Calculated properties

Calculations on decomposition of adsorbed AlH2(CH3) to adsorbed AlH2 and adsorbed CH3 on Al/Ni-terminated NiAl(110) with r2SCAN+rVV10//rev-vdW-DF2 (remark: this method puts whole depositions too far uphill) yield a reaction energy (each species adsorbed separately) of 0.65 eV.